crystal	space group	method	result
CoSbS	P213	r2SCAN	largest Pockels coefficient 0.67 pm/V; largest n3r 63.1 pm/V; largest n3r over the permittivity along the field 2.36 pm/V; refractive index 4.55
MgFeV(P2O7)2	P1	r2SCAN+U	highest phonon frequency 1264 cm-1; highest longitudinal phonon frequency at gamma 1262 cm-1; mean phonon frequency 514 cm-1; Debye temperature of the mean phonon frequency 985 K; widest phonon gap 131 cm-1; zero point energy 95.5 meV/atom
GaSi23	Pm-3n	r2SCAN	vibrational free energy (50 K) 57 meV/atom; vibrational free energy (100 K) 54 meV/atom; vibrational free energy (200 K) 43 meV/atom; vibrational free energy (298 K) 25 meV/atom; vibrational free energy (600 K) -72 meV/atom; vibrational free energy (1000 K) -256 meV/atom
In3ZrF7	P1, triclinic	r2SCAN+rVV10	vibrational free energy (50 K) 34 meV/atom; vibrational free energy (100 K) 28 meV/atom; vibrational free energy (200 K) 5 meV/atom; vibrational free energy (298 K) -28 meV/atom; vibrational free energy (600 K) -172 meV/atom; vibrational free energy (1000 K) -420 meV/atom